Computed values

rev-vdW-DF2 run on the reaction SiIOC(CH3)(CHC(CH3)(O))* → SiOC(CH3)(CHC(CH3)(O))* + I* on Co/Si-terminated CoSi2(110) (remark: DFT didn't follow the whole path) finished: length of the breaking Si-I bond in the transition state = 2.72 Å, ν_imag of the transition state (magnitude, slab frozen) = 36 cm^-1, net Bader charge of the adsorbate at the transition state = -1.29 e, ΔZPE‡ (forward) = -0.01 eV
rev-vdW-DF2 run on elementary step SiI2OCH3* → SiIOCH3* + I* on the Si-terminated ZrSi2(021) surface, axes c < a < b finished: length of the breaking Si-I bond in the transition state = 3.81 Å, ν_imag of the transition state (magnitude, slab frozen) = 102 cm^-1, net Bader charge of the adsorbate at the transition state = -0.79 e, ΔZPE‡ (forward) = -0.02 eV
rev-vdW-DF2 run on the reaction SiH2I2* → SiH2I* + I* on Si-terminated PtSi(011) (axes b < a < c) precovered with 15.8 Si per nm², 1.58 nm² cell (remark: the search may have missed a lower arrangement of the layer) finished: length of the breaking Si-I bond in the transition state = 2.61 Å, ν_imag of the transition state (magnitude, slab frozen) = 29 cm^-1, net Bader charge of the adsorbate at the transition state = -0.13 e, ΔZPE‡ (forward) = -0.03 eV